Formula	Space group	Functional	Width of hyperbolic range [eV]	Mean interband ε2 from 800 to 2500 nm
In3 Ir1 Mg3 Pd2	P-62m	DFT (r2SCAN)	0.00	36
LaMg8	I4/mmm	DFT (r2SCAN)	0.00	67
Ag4 Au2 Ba3	C2/m	DFT (r2SCAN)	0.00	19
Ca2 Ga1 Mg3	R-3m	DFT (r2SCAN)	0.00	37